r2SCAN predicts that an O atom (bonded to 2 In and 1 Ga; 2.91 Å from the defect) at an O vacancy (charge 0; the missing O was bonded to 2 Ga and 1 Zn; nearest metals Ga at 1.4 Å, Ga at 1.6 Å, Zn at 2.2 Å, Ga at 3.3 Å and In at 3.3 Å) in reduced-density amorphous InGaZnO4 (ρ = 5.24 g cm⁻³) (remark: not checked against measurements; a learned potential made the glass; with the core hole its sign may differ) has an O 1s XPS binding energy shift (initial-state approximation) referenced to the mean of all O sites in the defect-free film of -0.23 eV and a change in the atom's initial-state O 1s binding energy on introducing the defect of -0.06 eV.